{"formula": "BiIr2NbS8", "sg": "Pmn21", "case": "two-dimensional (2D) nanosheet, 2-layer", "xc": "r²SCAN+D3(BJ)", "remark": "doubtful", "electron affinity [eV]": 5.66}
{"formula": "zinc-blende AlAs", "case": "(110) facet, 10.0 Å slab", "xc": "HSEsol", "electron affinity [eV]": 4.40, "expt.": "AlAs (F-43m): electron affinity 3.5 eV (300 K)"}
{"formula": "GaInAsSb", "sg": "P3m1", "case": "(11-20) surface, 6.5 Å film", "xc": "HSE06", "electron affinity [eV]": 4.16}
{"formula": "AsB2Sb", "sg": "R3m", "case": "(11-20) facet, 7.2 Å slab", "xc": "PBE", "electron affinity [eV]": 4.61}
{"formula": "Al2O3", "sg": "R3m", "case": "(11-20) facet, 7.5 Å slab", "xc": "PBEsol", "electron affinity [eV]": 3.52, "expt.": "Al2O3 (phase not stated): electron affinity 1.92 eV"}
{"formula": "O2PbSn", "sg": "P4/nmm", "case": "two-dimensional (2D) nanosheet, 4-layer", "xc": "PBE0@PBE", "electron affinity [eV]": 2.22}
{"formula": "Br4CaCd", "sg": "C2/m", "case": "two-dimensional (2D) nanosheet, 1L nanosheet", "xc": "LDA", "electron affinity [eV]": 4.40}
{"formula": "orthorhombic tridymite (O2Si)", "sg": "C2221", "case": "(110) facet, 4.4 Å slab", "xc": "r²SCAN+D3(BJ)", "electron affinity [eV]": 2.52, "expt.": "O2Si (amorphous): electron affinity 0.9 eV (300 K, approximate)"}